When In$_{5}$CP$_{3}$N (Cm, no. 8) is calculated with DFT (PBEsol) (remark: doubtful: the cell and its end members may not have kept one structure), the In$_{5}$CN$_{4}$–In$_{5}$CP$_{4}$ mixing energy (I4/m endmembers as reference) is 58.98 meV atom⁻¹.